Computed values

SrPb2Zr3F18 in Immm, no. 71 / GGA-PBEsol / SrZrF6–PbZrF6 mixing energy (Fm-3m endmembers as reference): 0.142 meV/atom